Calculated properties

According to r²SCAN+U, NaFeSO₄F (C2/c) has a calculated energy gap of 3.67 eV.